First-principles data

formula & symmetry & case & measured & functional & remark & result \\
\hline
MnCo2Ga8 & Cmmm & (110) surface, 19.2 Å film & - & PET-OMat-S (machine-learned potential) & - & surface formation energy 1.01 J/m^2 \\
NaBeP(100) surface & P4/nmm, tetragonal & 5.6 Å film & - & r2SCAN+D4 & - & ionization potential 3.90 eV \\
Hf2NbGa & P4/mmm & (110) surface, 12.1 Å film & - & WC & - & E$_{vac}$ − E$_{F}$ 4.39 eV \\
Zr$_{2}$Co$_{3}$Si$_{4}$ & Cmce, orthorhombic & - & - & PBEsol & - & lowest zone-center optical phonon frequency (negative if imaginary) 31.90 cm^-1 \\
Ti3Ir2Pd & P4/mmm & (110) surface, 8.1 Å film & - & LDA & - & electronic density of states near the Fermi level (within about 0.2 eV) 1.018 states/eV per atom \\
B2 MnPd & Pm-3m & Cr substituting for Mn, 1 in 16 & - & PBEsol & - & substitution energy E$_{sub}$ 0.58 eV \\
ramsdellite titanium dioxide & Pnma, orthorhombic & - & TiO2 (phase not stated): band gap = 3.2 eV (bulk) & HSE06 & - & theoretical largest E$_{g}$ near the Fermi energy 4.137 eV; theoretical E$_{gap}$ (HOMO-LUMO) 4.137 eV \\
Ti$_{4}$GaSiC$_{2}$ & P-6m2, hexagonal & Hg replacing Ga, 1 in 4 & - & LDA & doubtful: it includes the strain energy of another functional's geometry & substitution energy E$_{sub}$ 0.72 eV \\
La$_{2}$Pd$_{6}$B & R-3m, rhombohedral & - & - & PBEsol & - & average volume per atom 16.9 Å^3/atom \\
Pb$_{7}$GaSn & P312, trigonal & - & - & HSE06 & - & theoretical E$_{g}$ 0.00 eV \\
MgGa$_{2}$(0001) surface & P6$_{3}$/mmc, hexagonal & 10.2 Å film & - & HISS & - & theoretical E$_{g}$ 0.00 eV \\
CdZn$_{2}$Te$_{3}$(010) surface & Imm2, orthorhombic & 6.6 Å film & - & r2SCAN & - & surface formation energy 0.32 J/m^2 \\
Ir$_{3}$Co$_{4}$(11-20) surface & R3m, rhombohedral & 6.6 Å film & - & PBEsol & - & net magnetization 1.03 μ_B/atom \\
Ba$_{3}$MgAg$_{2}$ & P4/mmm, tetragonal & neutral Ag vacancy defect, 24-atom cell & - & PBEsol+D3(BJ) & - & electronic density of states near the Fermi level (within about 0.4 eV) 0.941 states/eV per atom \\
HgZn$_{2}$S$_{3}$(010) surface & Cmc2$_{1}$, orthorhombic & 10.2 Å film & - & HSE06 & - & theoretical E$_{g}$ 2.04 eV \\
Pb$_{2}$TiSnO$_{6}$ & I4mm, tetragonal & - & - & TPSS & doubtful: the cell and its end members may not have kept one structure & E$_{mix}$ (ref. PbTiO$_{3}$ and PbSnO$_{3}$, both P4mm) 1.101 meV atom⁻¹ \\
AgAu5Ge2 & Amm2 & - & - & PBEsol & - & formation enthalpy 0.04 eV atom⁻¹ \\
TiSi$_{4}$C$_{5}$ & Cm, monoclinic & - & - & HSE06 & - & theoretical largest E$_{g}$ near the Fermi energy 2.252 eV; theoretical E$_{gap}$ (HOMO-LUMO) 2.252 eV \\
CrPd$_{6}$Sn & P4/mmm, tetragonal & neutral Pd vacancy defect (next to 8 Pd and 4 Sn), 32-atom cell, from the pure elements & - & PBEsol & - & defect formation enthalpy ΔH$_{f}$ 1.06 eV \\
Pb8S3Se3Te2 & Pm & - & - & HISS+SOC & - & theoretical largest E$_{g}$ near the Fermi energy 0.833 eV; theoretical E$_{gap}$ (HOMO-LUMO) 0.833 eV \\
Sr$_{4}$N$_{2}$BrI & R-3m, rhombohedral & neutral Sr vacancy defect (site 1 of 2), 32-atom cell, from the pure elements & - & PBEsol & - & defect formation enthalpy ΔH$_{f}$ 4.57 eV \\
In2SSe2 & C2/m & sheet, 2 layers & - & HSE06+D3(BJ) & - & E$_{vac}$ − E$_{CBM}$ 4.45 eV \\
Mn3Sn & - & (10-10) film, about 9 Å thick, with Pb for the outermost Sn & - & PBEsol+DMFT & - & theoretical E$_{g}$ 0.00 eV \\
Ti$_{4}$GeSi(101) surface & P4/mcc, tetragonal & 7.7 Å film & - & r2SCAN & - & avg. NN distance r$_{NN}$ 2.586 angstrom; z$_{max}$ − z$_{min}$ of the slab's atomic positions 6.338 angstrom; minimum distance between any two atoms 2.501 angstrom \\
Ir$_{2}$RhCo$_{3}$(11-20) surface & P3m1, trigonal & 5.3 Å film & - & vdW-DF-C09 & - & electronic density of states near the Fermi level (within about 0.2 eV) 1.419 states/eV per atom; electron spin polarization in an energy window around E$_{F}$ -22.50 %; highest spin moment of any atom 1.863 μ_B \\
HfZr4TiN6 & P3m1 & Se substituting for N (site 1 of 6), 1 in 18 & - & r2SCAN & - & electronic density of states near the Fermi level (within about 0.4 eV) 0.339 states/eV per atom \\
In$_{2}$Ga$_{4}$Te$_{3}$Se$_{3}$ & Cm, monoclinic & - & - & LDA & doubtful: it includes the strain energy of another functional's geometry & formation enthalpy -0.39 eV atom⁻¹ \\
InO (indium monoxide) & I4/mmm, tetragonal & - & - & B3PW91 & - & average volume per atom 18.3 Å^3/atom \\
Cd$_{4}$HgSTe$_{4}$(11-20) surface & R3m, rhombohedral & 4.5 Å film & - & LDA & - & ionization potential 5.59 eV \\
MgZr$_{3}$N$_{4}$(100) surface & I4/mmm, tetragonal & 4.5 Å film & - & HSE06 & doubtful & electronic density of states near the Fermi level (within about 0.2 eV) 0.292 states/eV per atom \\
Ba2Bi2S5 & C2/m & (110) surface, 9.7 Å film & - & MACE-MPA-0 (machine-learned potential) & - & surface formation energy 0.35 J/m^2 \\
In$_{7}$AsSb$_{6}$ & Cm, monoclinic & Cd replacing In (site 7 of 7), 1 in 21 & - & HISS & - & electronic density of states near the Fermi level (within about 0.4 eV) 0.124 states/eV per atom \\